According to DFT (r2SCAN), Hf1 V1 (space group Pm-3m) has a density of 10.17 g/cm³, a mean distance to the nearest neighbour of 2.897 Å, a mean distance from V to its 8 nearest neighbours of 2.897 Å and a mean distance from Hf to its 8 nearest neighbours of 2.897 Å.